1. Cd1 Mg2 O5 Zn2 (space group R3m, rhombohedral): GGA-PBEsol average electron effective mass 0.20 m0
2. Ag1 Mg1 Rb1 Te2 (space group I4̄m2, tetragonal): LDA average electron effective mass 0.15 m0